Within r2SCAN, Ge:V (Fd-3m, [V] = 3.4×10²⁰ cm⁻³, 0.781% of Ge sites) (regularly spaced neutral dopants, constrained to the pristine r2SCAN cell) (remark: not checked against measurements) is found to have a theoretical ΔEg from dopant-induced strain only of -0.005 eV.